{"compound": "amorphous InGaZnO4 of low density (5.53 g/cm³)", "system": "O atom (bonded to 2 In and 1 Ga; 3.95 Å from the defect) at an O vacancy (charge 0; the missing O was bonded to 3 In and 1 Zn; nearest metals In at 1.7 Å, Zn at 2.0 Å, In at 2.5 Å, In at 2.9 Å and In at 2.9 Å)", "method": "HSE06 on r2SCAN geometries", "remark": "such values missed their lab check; a learned potential made the glass", "¹⁷O quadrupole coupling C_Q (eQV_zz/h) [MHz]": 5.29}